DFT results

Within PBEsol, HfNb₂MoC₄ [C2/m, no. 12] (+1.5% uniaxial deformation along [001]) is found to have a mean atomic volume of 11.1 Å3/atom.

Within PBEsol, Be₂CdZn₂Se₅ [I-4m2, no. 119] is found to have a mean atomic volume of 21.1 Å3/atom.